{"compound": "α-cristobalite SiO2(101) with 4.9 single silanols per nm²", "system": "band of the rock of CH2 bonded to C and Si (mixed with the antisymmetric Si-O stretch of O bonded to C and Si; one mode per cell) at the reacting site after the step O-H* + Si(nPr)(OMe)3 → O-Si(nPr)(OMe)2* + MeOH, 1.6 nm² cell", "method": "r2SCAN+rVV10", "remark": "not checked against measurements; the product may have lower forms; less sure, as it couples to atoms that were held", "IR band intensity per simulation cell (electric field along the surface normal) [km/mol]": 2.2}